First-principles data

1. cubic CoMn7 (Fm-3m), on the lattice of CoNi7: r²SCAN DOS near E_F (about ±0.2 eV) 1.013 states/eV per atom, spin polarization around the Fermi energy 8.48 %, highest spin moment of any atom 2.405 μB
2. cubic MgZrAuZn (F-43m): PBEsol+SOC DOS near E_F (about ±0.2 eV) 0.397 states/eV per atom, ⟨v_F⟩ 5.662 10⁵ m/s